| crystal | symmetry | theory | result |
|---|---|---|---|
| CoPa<sub>2</sub>ZrS<sub>5</sub> | Cmc2<sub>1</sub> | r2SCAN | mean atoms-in-molecules (AIM) charge on Co 0.18 e; mean atoms-in-molecules (AIM) charge on Pa 1.98 e; mean atoms-in-molecules (AIM) charge on Zr 1.88 e; mean atoms-in-molecules (AIM) charge on S -1.20 e |
| Ba<sub>2</sub>TbSbO<sub>6</sub> | Fm-3m | r2SCAN | mean atoms-in-molecules (AIM) charge on Ba 1.59 e; mean atoms-in-molecules (AIM) charge on Tb 2.17 e; mean atoms-in-molecules (AIM) charge on Sb 3.05 e; mean atoms-in-molecules (AIM) charge on O -1.40 e |